Calculated properties

HSE06 gives P42/nmc tetragonal Hf0.5Zr0.5O2:(Y,F), Y on 12.5% of cation sites, F on 6.25% of anion sites (stress-free, one quasi-random Hf14Zr14Y4O60F4 cell) (remark: not checked against measurements; the tetragonal cell is distorted, and is tetragonal only on average) a minimum pseudocubic lattice parameter of 5.108 Å, an intermediate axis length of the pseudocubic unit cell of 5.142 Å and a largest of the three pseudocubic cell lengths of 5.263 Å.
HSE06 gives a substitutional Au atom next to vanadium in an interstitial position in diamond cubic Si (charge +2, spin 1, about C2v symmetry, nucleus: Si with 4 Si at 2.34 to 2.35 Å, 4.8 Å from the atom with the most spin, mean of 2 alike) (remark: the isotropic part lacks core polarization) a ²⁹Si A-tensor principal component of least magnitude of -10.5 MHz, a ²⁹Si hyperfine parameter A2 (principal values ordered by magnitude) of -10.5 MHz and a largest-magnitude principal value of the ²⁹Si hyperfine tensor of -14.6 MHz.
LAK on r2SCAN geometries predicts that an O atom (bonded to 2 In and 1 Ga at 1.82 to 2.10 Å) in amorphous In-Ga-Zn oxide (In:Ga:Zn = 3:2:1) (defect-free, quenched sample 7) (remark: such values missed their lab check; a learned potential made the glass) has a ¹⁷O NMR quadrupolar coupling parameter C_Q of 4.68 MHz.
r2SCAN on HSE06 geometries predicts that the (F_O + Ti_Hf) complex in ordered Hf0.5Zr0.5O2 (Pc) (polar orthorhombic phase, Hf and Zr in alternate (001) planes, charge -1, spin 1, on the O site with 2 Hf and 1 Zr at a mean 2.11 Å, about C1 symmetry, nucleus: Zr with 7 O at 2.05 to 2.26 Å, 3.89 Å from the atom with the most spin) (remark: not checked against measurements; the sign means little, as η is near 1) has a ⁹¹Zr quadrupole coupling constant CQ of 15.4 MHz.
LAK on r2SCAN geometries gives an O atom (bonded to 4 In; 2.44 Å from the defect) at interstitial H (charge -1; as H on metal; nearest metals In at 2.1 Å, In at 2.2 Å, In at 2.4 Å, In at 2.5 Å and In at 3.2 Å) in amorphous In2O3 (a-In2O3) (remark: such values missed their lab check; a learned potential made the glass; usually not the lowest form at this charge; includes a lasting rearrangement of the glass) a ¹⁷O NMR quadrupolar coupling parameter C_Q of 1.77 MHz.
r2SCAN on HSE06 geometries predicts that the (Y_Al + Y_Al) complex in sapphire (Al2O3) (charge +2, spin 1, about C1 symmetry, nucleus: O with 2 Al at 1.86 to 1.95 Å and 2 Y at 2.13 to 2.25 Å, 6.0 Å from the atom with the most spin) (remark: in a test radical the isotropic part was over 25% off the all-electron value) has an a_iso(¹⁷O) of -31.7 MHz and an A_dip(¹⁷O) (A∥ = A_iso + 2A_dip) of -23.2 MHz.
DD-PBE0 on HSE06 geometries predicts that F on O's site next to Y on Hf's site in monoclinic HfO2 (P21/c) (charge -1, spin 1/2, on the O site with 3 Hf at a mean 2.08 Å, about C1 symmetry, nucleus: Y with 6 O at 2.15 to 2.33 Å and 1 F at 2.24 Å, part of the defect, 4.22 Å from the atom with the most spin) (remark: hardly checked against measurements for such a metal; the isotropic part lacks core polarization) has a ⁸⁹Y isotropic hyperfine coupling constant of 0.05 MHz and a ⁸⁹Y dipolar hyperfine coupling constant T (A∥ = A_iso + 2T) of 0.02 MHz.
r2SCAN gives Ru (P63/mmc) (in shear on (11-22) along [-1-123], other stresses relaxed) a min. phonon freq. (7% shear strain, small-supercell q-points, excl. Γ acoustic modes, imaginary if < 0) of 1.42 THz.
r2SCAN ΔSCF gives Pt_Ga in CuAu-I ordered In0.5Ga0.5As (In and Ga in alternate (001) planes (the real alloy is mostly random), charge -1, atom: Ga with 4 As at 2.43 to 2.49 Å, 4.3 Å from the defect) (remark: such values missed their lab check, which had only other elements; one k-point can split like atoms by about 0.3 eV) a Ga 2p core-level shift relative to the perfect crystal of -0.41 eV, a Ga 2p initial-state CLS vs. defect-free bulk of -0.34 eV and a final-state contribution to the Ga 2p core-level shift relative to the perfect crystal of -0.07 eV.
ωB97X-D3(BJ) predicts that the transition state of the gas-phase reaction MoO2(acac)2 + cyclo[NHSiH2NHSiH2] → MoO(cyclo[NSiH2NHSiH2])(acac)2(OH) (singlet path; second reactant: a molecular model of a silazane ring of two Si; surface modeled: silicon nitride; acac: acetylacetonate) has an imaginary frequency magnitude of 1505 1/cm and a sum of Hirshfeld charges on the atoms of the first reactant of 0.08 e.
transition-state theory on rev-vdW-DF2 with r2SCAN+rVV10's prefactor predicts that a single Pd atom on bare low-quartz SiO2(0001) whose surface is closed by siloxane bridges (remark: the same calculation in r2SCAN+rVV10 missed its lab check on barriers; only a scale, as the barrier is under 3 kT) has a per-path rate constant for hopping in the lowest-barrier direction at 25 °C of 9e+10 s⁻¹, a per-path rate constant for hopping in the lowest-barrier direction at 100 °C of 1.5e+11 s⁻¹, a per-path rate constant for hopping in the lowest-barrier direction at 250 °C of 2.6e+11 s⁻¹ and a per-path rate constant for hopping in the lowest-barrier direction at 400 °C of 3.6e+11 s⁻¹.
PBEsol gives Ge_i in cubic Sc2O3 (Ia-3) (in the lowest form on its migration path) (remark: not checked against measurements) a relaxation volume ΔV_rel of the +4 charge state, Fermi energy at the valence band edge of 12.9 Å^3 and a relaxation volume ΔV_rel of the +4 charge state, Fermi energy at the conduction band edge of 16.8 Å^3.
LDA predicts that monoclinic (P21/c) ZrO2 with Y on 12.5% of the cation sites and compensating vacancies on 3.12% of the O sites (clamped to the polar phase's (001) plane at -2% biaxial strain, in its own lowest orientation, one quasi-random Zr28Y4O62 cell) (remark: not checked against measurements) has a minimum pseudocubic lattice parameter of 4.955 Å, an intermediate axis length of the pseudocubic unit cell of 5.115 Å and a largest of the three pseudocubic cell lengths of 5.361 Å.
r2SCAN predicts that AlCo (Pm-3m) (in uniaxial strain normal to (100), lateral lattice held) (remark: run without spin, though a magnetic state lies lower at the highest stress) has a dilatation at 1.2% applied strain in tension of 1.2 %, a dilatation at 3% applied strain in tension of 3.0 %, a dilatation at 6% applied strain in tension of 6.0 %, a dilatation at 9% applied strain in tension of 9.0 %, a dilatation at 12% applied strain in tension of 12.0 % and a dilatation at 15% applied strain in tension of 15.0 %.
rev-vdW-DF2 gives Mn diffusion along the coincidence interface of Cu(111) with two sheets of graphene (matched at 12:13 surface cells, rotated by 16.1°, graphene strained by -1.5% and -1.5%) (remark: the same calculation in r2SCAN missed its lab check; an idealized interface) a substitutional Mn energy relative to the most stable Mn site there of 0.00 eV, an energy of the Mn_Cu–v_Cu pair above the most favourable Mn configuration there of 0.80 eV and a Mn interstitial(cy) energy relative to the Mn ground-state configuration there of 0.93 eV.
rev-vdW-DF2 predicts that the band of the umbrella of CH3 bonded to Al (the lower in wavenumber of 2 such; one mode per cell) at the reacting site before the step AlMe2* → AlMe* + Me* (earlier: AlMe3 monomer dissociates at its bond to Me) on bare a-InGaZnO4 (amorphous InGaZnO4) surface (1.2 nm² cell) (remark: such values missed their lab check in r2SCAN+rVV10; one small patch, and a learned potential made the glass) has a band position (harmonic approximation) of 1137 1/cm.
r2SCAN+rVV10 gives initially bare Ag(111), after adsorbing 27.8 H per nm² (0.86 nm² cell) (remark: a rebuilt layer, which a real surface needn't reach; from a provisional projection) a baseline mean ICOHP per surviving Ag–Ag back bond, prior to modification, surface Ag that goes on to bond 3 added H of -0.61 eV and a ⟨ICOHP⟩ of intact Ag–Ag backbonds, after modification, surface Ag with 3 added H of -0.53 eV.
LAK on r2SCAN geometries gives a Ga atom (bonded to 4 O; 3.80 Å from the defect) at an O vacancy holding one H (charge -1; as H on metal; the missing O was bonded to 1 In, 1 Ga and 1 Zn; nearest metals Ga at 1.7 Å, In at 2.0 Å, Zn at 2.2 Å, Ga at 3.2 Å and Ga at 3.7 Å) in a-InGaZnO (In:Ga:Zn = 1:4:1) (remark: such values missed their lab check; a learned potential made the glass; metals trap two of the electrons, and in HSE06 such forms are almost never as stable as charge +1) a ⁷¹Ga C_Q of 14.2 MHz.
ωB97M-V/C-PCM//B3LYP-D4 gives Si-O bond breaking by OH⁻(aq) in SiO2 modeled as a Si(OSiH3)F2-OSiH3 cluster (6 further explicit waters, etchant at 1 mol/L, associative path) (remark: this method missed its lab check) a largest free energy barrier at 25 °C measured from the reactants or any preceding minimum of 70.2 kJ/mol and a log10 of the Eyring rate constant per bond (s⁻¹) at 25 °C and 1 M etchant of 0.5.
HSE06 predicts that a Ga-site vacancy close to the Al2O3/In0.5Ga0.5As(001) interface (As-terminated substrate) (5.4 Å into the In0.5Ga0.5As from interface 1, the upper As-terminated (001) face of In0.5Ga0.5As against Al2O3, at a site bonded to 4 As) (remark: one site in one model; the defect moves or rebonds away from this site; not converged with the cell's size; this method missed its lab check) has a spacing of the (q/q−1) and (q+1/q) charge transition levels, U_eff = ε(q/q−1) − ε(q+1/q), at q = +1 of 1.16 eV, a spacing of the (q/q−1) and (q+1/q) charge transition levels, U_eff = ε(q/q−1) − ε(q+1/q), at q = 0 of -0.48 eV and a spacing of the (q/q−1) and (q+1/q) charge transition levels, U_eff = ε(q/q−1) − ε(q+1/q), at q = -1 of 0.24 eV.
rev-vdW-DF2 predicts that Al(CH3)2Cl2 on η2-CuAl(001), Al/Cu termination, axes chosen so that b < c < a (remark: some starts fell apart, so it may be short-lived) has a minimum adsorbate–surface Cl–Al distance of 2.38 Å, an intra-adsorbate Al–C bond length of 1.95 Å and an intra-adsorbate Al–Cl bond length of 2.33 Å.
harmonic transition-state theory on r2SCAN+rVV10//rev-vdW-DF2 gives the reaction AlH3(N(CH3)3)* → AlH3* + N(CH3)3* on Al-terminated Al3Ti(110) precovered with 6.4 I per nm² (1.4 nm² cell) (remark: the same calculation in rev-vdW-DF2 missed its lab check on clean surfaces' barriers; the layer has a lower arrangement that the search missed; any barrier to entering the layer is left out; only an estimate, as no saddle converged; may be too fast, as any rise to the separated fragments isn't counted) a log10 of the probability of reaction per impinging gas molecule at 300 °C, provided the layer does not block it of -1.3.
r2SCAN on HSE06 geometries gives the (Ca_Y + F_O) complex in bixbyite Y2O3 (charge -1, spin 1/2, on the Y site with 6 O at a mean 2.28 Å, about C1 symmetry, nucleus: O with 4 Y at 2.21 to 2.30 Å, 4.55 Å from the atom with the most spin) an atomic spin population (Voronoi partitioning) of 0.066 electrons.
r2SCAN on HSE06 geometries predicts that Cd on Si's site in β-Si3N4 (P63/m) (charge 0, spin 1, about Cs symmetry) has a net unpaired spin on all cadmium atoms combined of 0.04 electrons, a net unpaired spin on all nitrogen atoms combined of 1.97 electrons and a net unpaired spin on all silicon atoms combined of -0.01 electrons.
HSE06//r2SCAN+rVV10 gives the reaction OH(surface) + 1/2 Br2(g) → Br(surface) + 1/2 O2(g) + 1/2 H2(g) on tetragonal SrTiO3(001), SrO-ended, hydroxylated and restructured, bearing OH bridged between two Sr as well as lattice OH, with 6.6 OH nm⁻² replaced by Br (1.21 nm² cell) (remark: not checked against measurements; a rebuilt layer, which a real surface needn't reach) a mean reaction energy between zero coverage and this coverage of 1.33 eV.
detailed balance with unit sticking on rev-vdW-DF2 predicts that CH3CH2CH2N(CH3)CH3/NiSi(010) (Ni/Si-terminated, axis convention b < a < c) (remark: this method missed its lab check on binding energies) has a log10 of the thermal desorption rate constant k_des in s⁻¹ at 200 °C of 5.3, a log10 of the thermal desorption rate constant k_des in s⁻¹ at 300 °C of 7.5 and a log10 of the thermal desorption rate constant k_des in s⁻¹ at 400 °C of 9.0.
HISS predicts that N_O defect near the interface between amorphous SiO2 and the amorphous InGaZnO4 beneath it (3.0 Å into the amorphous InGaZnO4 from interface 1) (remark: one site in one model; a metastable level in HSE06; the same calculation in HSE06 missed its lab check) has an ε(0/-1) − E_VBM, a-InGaZnO4 of 2.29 eV.
ωB97X-D3(BJ) gives the transition state of the gas-phase ligand exchange Rh(EtCp)(chd) + AlCl3 → Rh(chd)Cl + Al(EtCp)Cl2 (singlet path, step 1 of 2; chd: 1,3-cyclohexadiene) a r_Al–C (bond formed during the reaction) of 2.04 Å and a Mayer bond order of the Al–C bond formed in the reaction of 0.76.
r2SCAN+rVV10 gives a BaTiO3-based perovskite alloy with 4 La on the Ba sublattice and 4 Sc on the Ti sublattice per 8 formula units (one quasi-random cell, stress-free, space group Cc) (remark: not checked against measurements) a mean bond distance around Ba of 2.837 Å, a shortest bond distance involving barium of 2.619 Å, an ECoN(Ba) of 10.5, a maximum displacement d_max of Ba from its ideal site of 0.06 Å, a mean bond distance around La of 2.640 Å and a shortest bond distance involving lanthanum of 2.404 Å.
LAK on r2SCAN geometries gives an O atom (bonded to 4 In; 2.90 Å from the defect) at an O vacancy holding one H (charge -1; as H on metal; the missing O was bonded to 4 In; nearest metals In at 1.6 Å, In at 2.0 Å, In at 2.3 Å, In at 2.7 Å and In at 3.8 Å) in a-InGaZnO (In:Ga:Zn = 4:1:1) (remark: such values missed their lab check; a learned potential made the glass; it may ionize in a larger cell; metals trap two of the electrons, and in HSE06 such forms are almost never as stable as charge +1) a ¹⁷O NMR quadrupolar coupling parameter C_Q of -2.55 MHz.
harmonic transition-state theory on rev-vdW-DF2 gives the reaction IrCl(CO)* → IrCl* + CO* on Si-terminated IrSi(011) (axes b < a < c) precovered with 2.5 Cl per nm² (1.57 nm² cell) (remark: this method missed its lab check on clean surfaces' barriers) a base-10 logarithm of the per-site reverse rate constant in s⁻¹ at 300 °C and unit coverages of 7.6.
r2SCAN gives an O atom (bonded to 3 Ga; 3.49 Å from the defect) at interstitial H (charge -1; as a hydroxyl; nearest metals Zn at 2.5 Å, Ga at 2.5 Å, Ga at 2.5 Å, Ga at 2.6 Å and Ga at 2.8 Å) in amorphous Ga-Zn oxide (Ga:Zn = 5:1) (remark: such values missed their lab check; a learned potential made the glass; metals trap two of the electrons; includes a lasting rearrangement of the glass) a ¹⁷O NMR quadrupolar coupling parameter C_Q of 4.30 MHz and an asymmetry parameter η of the electric field gradient tensor of 0.61.